According to r²SCAN+rVV10, sodium aluminum iodide (NaAlI4) in P21/c, monoclinic has a magnetic moment of 0.00 Bohr magnetons per atom.
At the PBEsol level, Lu10O11(SeO3)4 in Aea2 shows a magnetic moment of 0.00 Bohr magnetons per atom.
According to r²SCAN, Os2MnB2 in P4/mbm, tetragonal has a magnetic moment of 0.00 Bohr magnetons per atom.
According to r²SCAN+rVV10, Rb5Ca2Y5Se12 in Pm has a magnetic moment of 0.00 Bohr magnetons per atom.
According to r²SCAN, Cs2ZrWN4 in I-4 has a magnetic moment of 0.00 Bohr magnetons per atom.
At the r²SCAN+rVV10 level, La3PI3 in P-31m shows a magnetic moment of 0.00 Bohr magnetons per atom.
At the PBE level, La3IrSi in Pmc21 shows a magnetic moment of 0.00 Bohr magnetons per atom.
At the HSE06 level, α-rubidium azide shows a magnetic moment of 0.00 Bohr magnetons per atom.
According to optB86b-vdW, BaKSb in P63/mmc, hexagonal has a magnetic moment of 0.00 Bohr magnetons per atom.
At the r²SCAN level, LuMg2 in I4/mmm shows a magnetic moment of 0.00 Bohr magnetons per atom.
According to r²SCAN, MgLiH4 in R-3m, rhombohedral has a magnetic moment of 0.00 Bohr magnetons per atom.
According to r²SCAN, NaYPO4F in C2/m, monoclinic has a magnetic moment of 0.00 Bohr magnetons per atom.